First-principles data

## Cd3SSe2 (P-3m1, no. 164)
DFT (LDA) results
remark: without LO-TO splitting
highest Γ-point phonon frequency: 227 cm^-1